DFT results

At the DFT (PBEsol) level, SnSi2Ge3 [Cmc2_1, no. 36] shows a formation energy per atom of 0.0 eV/atom.
At the r2SCAN meta-GGA level, Ti2TaPd3Ge3 [Amm2, no. 38] shows a formation energy per atom of -0.6 eV/atom.